First-principles data

PET-OMat-S (machine-learned potential) predicts that the (10-10) surface of Ta2NbC3 (P-3m1) (5.4 Å film) has a surface energy of 3.1 J/m².
DFT (LDA) predicts that an Al$_2$InN$_3$(11-20) slab (No. 156) (d$_{slab}$ = 6.5 Å) (remark: doubtful: it includes the strain energy of another functional's geometry) has a surface energy of 1.9 J/m².